{"compound": "Zr2TaS5Te", "space_group": "Cm", "system": "+1% biaxial strain in the (001) plane, other dimensions held", "method": "HSE06+D3(BJ)", "calculated E_gap [eV]": 0.00}
{"compound": "MoO3 (molybdic anhydride)", "space_group": "Cmcm", "system": "+1% uniaxial strain along [100]", "method": "r2SCAN+rVV10", "calculated E_gap [eV]": 0.34, "measured": "unstrained MoO3 (α): band gap 3.0 eV (approximate, reported values vary from 2.7 to 3.2 eV)"}
{"compound": "Sr2TiIrO6", "space_group": "C2/m", "method": "r2SCAN+D3(BJ)", "DOS within ~0.2 eV of EF [states/eV per atom]": 0.438}
{"compound": "LiCuGa2Se2S2", "space_group": "C2", "method": "DFT-PBEsol", "hole conductivity effective mass (directional harmonic mean) [mₑ]": 0.407}